r²SCAN run on CaPdCu4 [F-43m, #216] finished: plasma energy ħω_p = 4.94 eV, rms band velocity at the Fermi level = 7.16 ×10⁵ m/s, ρ·λ = 14.6 ×10⁻¹⁶ Ω m²